DFT results

Calculations on the aqueous conversion of [Ti(C10H12N2O8)(H2O)] (distorted pentagonal bipyramidal, singlet, ligand bound by 2 amine N and 4 carboxyl O) to [Ti(C10H12N2O8)(H2O)2] (dodecahedral, singlet, ligand bound by 2 amine N and 4 carboxyl O) (balanced by liquid water; ligand, in any protonation state: ethylenediaminetetraacetate) with ωB97M-V/SMD//B3LYP-D4 with no outer waters (remark: not checked against measurements) yield a Gibbs energy change under standard-state conditions at 25 °C of 22.3 kJ/mol.
Calculations on an O atom (bonded to 1 In, 1 Ga and 2 Zn; 3.43 Å from the defect) at interstitial H (charge -1; as a hydroxyl; nearest metals Zn at 2.4 Å, Zn at 2.4 Å, Zn at 2.6 Å, Zn at 2.7 Å and In at 2.7 Å) in amorphous InGaZnO_x (In/Ga/Zn molar ratio 1/3/6) with r2SCAN meta-GGA (remark: such values missed their lab check; a learned potential made the glass; it may ionize in a larger cell; metals trap two of the electrons, and in HSE06 such forms are almost never as stable as charge +1) yield a C_Q(¹⁷O) of -2.04 MHz and a quadrupolar asymmetry parameter η$_{Q}$ of 0.67.
Calculations on gaseous Mg(NH2)(OtBu) (name: amido(tert-butoxo)magnesium) with ωB97M-V//ωB97X-D3(BJ) yield a proportion of Mg 3s character in the extra electron's orbital in the optimised anion structure of 57 %, a fraction of the relaxed anion's excess-electron orbital outside the occupied free-atom shells of 33 % and an rms radius of the anion orbital holding the extra electron after geometry relaxation of 2.6 angstrom.
With RPBE ΔSCF on r2SCAN+rVV10 geometries, we obtain for a W atom (in Cl2W; bonded to 2 Cl, and to 4 Si and 3 Co of the surface) of reacted WCl5 (split into Cl2W (on Co and Si), 2 × Cl (on Si) and Cl (on Co and Si)) on pristine CoSi$_{2}$(111) terminated by a complete Si–Co–Si triple layer (areal coverage of 0.91 per square nanometer) (remark: its lab check passed, but had no case like this; its calibration, in a metal, may not carry over; other products may be lower; less sure for a transition metal in a compound) a W 4f7/2 binding energy (referenced to the Fermi level, calibrated to one measured line) of 31.39 eV.
Calculations on polar orthorhombic (Pca21) Hf$_{0.5}$Zr$_{0.5}$O$_{2}$ with Ga on 6.25% of the cation sites and F on 3.12% of the anion sites (fully relaxed, single Hf$_{15}$Zr$_{15}$Ga$_{2}$O$_{62}$F$_{2}$ SQS) with r2SCAN+rVV10 yield an effective coordination number of O of 3.3, a mean bond length around O of 2.122 angstrom, an effective coordination number of F of 2.7 and a mean bond length around F of 2.183 angstrom.
Calculations on O_i in a-In-Ga-Zn-O (In:Ga:Zn = 1:3:2) (at a site where it rests at charge 0 as a peroxide ion, with O bonded to Zn at 2.06 Å, In at 2.16 Å, Zn at 2.17 Å, and O bonded to Zn at 1.94 Å, Zn at 1.99 Å) with HSE06 (relaxed in HSE06) (remark: a learned potential made the glass; not checked against measurements, and a related check on crystals missed; the RPA puts such levels lower in energy; one site in one model) yield a transition level ε(0/2-) measured down from the CBM of 1.31 eV.
Calculations on SiH$_{3}$OC(CH$_{3}$)(CHC(CH$_{3}$)(O))* on Ir(111) with RPBE//rev-vdW-DF2 (remark: the same calculation in rev-vdW-DF2 missed its lab check; a lower, chelated state may have been missed) yield a chemisorption or physisorption energy (negative if bound) of 0.44 eV and a ΔE$_{form}$ (ref. CH$_{4}$(g), H$_{2}$O(g), SiH$_{4}$(g), H$_{2}$(g)) of 6.64 eV.
With ωB97M-V without VV10//ωB97X-D3(BJ), we obtain for gaseous GeClI2 (name: chlorodiiodogermyl radical) (remark: not checked against measurements) an average static electronic dipole polarizability of 18.2 Å³.
With ωB97M-V//ωB97X-D3(BJ), we obtain for the gas-phase dissociation SiH3(nPr)⁺ → SiH2(nPr) + H⁺ (remark: not checked against measurements) a D(0 K) of 7.78 eV.
Calculations on substitutional As on the Ga site in zinc-blende GaP with DD-RSH-CAM yield a zero-phonon line for hole capture in charge state 0 of 1.21 eV, a Franck–Condon shift for hole capture at charge 0 of 0.25 eV, an average phonon energy ⟨ħω⟩ for hole trapping at a defect of charge 0 of 35 meV, a lower bound on the Huang–Rhys factor S for hole capture in charge state 0 of 7.2, a classical barrier ΔE$_{b}$ for non-radiative hole capture in the 0 charge state of 0.93 eV and a luminescence peak if a centre of charge 0 captures a hole radiatively of 0.96 eV.
Calculations on a Zn atom (with a share of the trapped electrons; neighbours O at 1.92 and 1.95 Å; nearest metal In at 2.53 Å; 2.09 Å from the defect) at an O vacancy (charge 0; the missing O was bonded to 2 In and 1 Zn; nearest metals In at 1.8 Å, Zn at 2.1 Å, In at 2.5 Å, Ga at 3.1 Å and Ga at 3.6 Å) in amorphous InGaZnO4 of low density (5.24 g/cm³) with r2SCAN meta-GGA (remark: such values missed their lab check; a learned potential made the glass) yield a ⁶⁷Zn NQCC (C_Q) of 47.4 MHz and a quadrupolar asymmetry parameter η$_{Q}$ of 0.23.
Calculations on the substitutional-interstitial Si-N pair (Si on the Cu site) in Cu (Fm-3m) (108-site supercell, pair separation 3.30 Å, 3 common host neighbors, N coordinated by 6 Cu) with r2SCAN meta-GGA yield a change in total relaxation volume on association of the two defects of 0.1 Å³, a largest shift in position of any host atom of 0.16 angstrom, a net Bader charge of silicon of 0.11 e, a nearest Si–Cu separation of 2.45 angstrom, an offset Δr(Si) from the lattice site of 0.12 angstrom and a net Bader charge of nitrogen of -1.21 e.